formula; space group; functional; remark; formation enthalpy [eV per atom]
GaCu2Ti; Fm-3m, No. 225; HSE06; doubtful: it includes the strain energy of another functional's geometry; -0.25
Fe3Co5Pt; Imm2; HSE06; doubtful: it includes the strain energy of another functional's geometry; -0.14
W5Sc; C2/m, No. 12; r2SCAN+rVV10; -; 0.13
HgCd2Zn2MgTe6; Cm, No. 8; HSE06; -; -0.60
CuAuSrSi2; I-4m2, No. 119; LDA; doubtful: it includes the strain energy of another functional's geometry; -0.49
Au3V; P6_3/mmc, No. 194; PBEsol; not the ground state; 0.05
ZnBeTe2; P3m1, No. 156; HSE06; -; -0.52
Al3Pt2Ru2Ti; P4mm, No. 99; PBEsol; -; -0.87
Sc4CNO2; I4/mmm; r²SCAN; -; -2.49
AlRu2Ta3; P4/mmm, No. 123; r2SCAN+SOC; doubtful: it includes the strain energy of another functional's geometry; -0.30
Sc2Cu2In; P4/mbm; r2SCAN+SOC; doubtful: it includes the strain energy of another functional's geometry; -0.43
VMo3Se4Te4; P3m1, No. 156; r2SCAN+rVV10; -; -0.53
Bi2Ba3S8; P-3m1, No. 164; PET-OMat-S (machine-learned potential); -; -0.84
Ni5Co2Fe; Cmmm, No. 65; HSE06; -; -0.16
Zn4Mg2S5Te; Cm, No. 8; PBEsol; -; -0.89
Cu2MoCl6; R3; vdW-DF2; doubtful: it includes the strain energy of another functional's geometry; -0.97